When the crystalline HfNb/a-Al₂O₃ interface, interfacial oxygen 7 nm⁻² is calculated with r2SCAN (remark: a learned potential made the glass), the vacuum work function of the separated metal slab is 4.235 eV and the work per unit area to separate the interface without relaxation is 2.479 J/m^2.
We ran a dielectric-dependent hybrid with spin–orbit coupling on the junction between KTaO₃ and KTa₀.₇₅Nb₀.₂₅O₃, coherently strained to (001)-oriented K₀.₅Na₀.₅Ta₀.₅Nb₀.₅O₃ (remark: this method failed a lab check: barrier for electrons) and found that its conduction-band edge of KTa₀.₇₅Nb₀.₂₅O₃ above that of KTaO₃ is -0.256 eV.
When AgMg(110) on KCl(001) (rock salt structure) is calculated with r²SCAN+rVV10 with HSE06 band edges, the n-type Schottky barrier height is 2.15 eV.
When Sc in place of Co at the interface of CoSi2(001) on Si(001), with half a plane of Co (1.69×10¹⁴ per cm²) is calculated with HSE06 (remark: another sort of site lies lower; the contact is strongly strained; a lone dopant may differ; an idealized interface; the same calculation in r2SCAN failed its lab check), the energy of segregation to the interface from within CoSi₂ is -2.57 eV.
We ran r²SCAN+rVV10 on tetragonal Nb₃B₂(100) covered by cubic PtAl(111) and found that its ideal work of separation (W_sep) is 4.62 J/m^2, its minimum interfacial distance is 2.20 Å and its contact potential is 0.69 eV.
We ran r²SCAN+rVV10 on P21 HfZrO4(10-2) [ferroelectric hafnia (210)] on Pnna BiTaO4(010) and found that its ideal work of separation (W_sep) is 1.42 J/m^2, its minimum interfacial distance is 2.05 Å and its interface dipole Δ is 1.34 eV.
When C2/m CuAl(001) on I4/mmm BaO2(001) is calculated with r²SCAN+rVV10, the minimum interfacial distance is 1.71 Å and the interface dipole Δ is -0.75 eV.
When P63/mmc Ta2GaC(0001) on P-4m2 Ga2AsP(112) [zincblende (110)] is calculated with r²SCAN+rVV10, the minimum interfacial distance is 2.49 Å and the interface dipole Δ is 0.65 eV.
When cubic InAs(110) covered by cubic SrMg(110) is calculated with r²SCAN+rVV10, the minimum interfacial distance is 2.79 Å and the interface dipole Δ is -1.55 eV.
When a cubic NaF(100)/half-Heusler HoAuSn(110) stack is calculated with r²SCAN+rVV10 with HSE06 band edges (remark: 4f levels left out), the valence-band edge of NaF above that of HoAuSn is -6.98 eV and the conduction-band edge of NaF above that of HoAuSn is 1.82 eV.
When the crystalline NbVN₂/a-ZrO₂ interface, interfacial oxygen 7 nm⁻² is calculated with r2SCAN (remark: a learned potential made the glass), the vacuum work function of the separated metal slab is 6.471 eV.
When cubic Cu₃TaS₄(110) covered by pyrochlore La₂Zr₂O₇(110) is calculated with r²SCAN+rVV10, the ideal work of separation (W_sep) is 0.78 J/m^2, the minimum interfacial distance is 1.88 Å and the interface dipole Δ is -0.81 eV.
When R-3m Cs2O(0001) on P-6m2 InSe(0001) is calculated with r²SCAN+rVV10 with HSE06 band edges, the valence-band edge of Cs₂O above that of InSe is 0.87 eV and the conduction-band edge of Cs₂O above that of InSe is 2.04 eV.
When BiTeBr on SnSe2 is calculated with r²SCAN+rVV10, the interfacial binding energy (E_b) is 10.56 meV/Å^2, the interlayer spacing is 3.477 Å and the interface dipole Δ is -0.008 eV.
When AuSi on amorphous Al2O3 is calculated with r²SCAN with HSE06 band edges (remark: a learned potential made the glass; doubtful), the p-type Schottky barrier height is 4.002 eV.
We ran r²SCAN with HSE06 band edges on Mo₂B in contact with GaN(101̄0) (remark: this method failed its lab check) and found that its n-type Schottky barrier height is 0.81 eV and its p-type Schottky barrier height is 2.35 eV.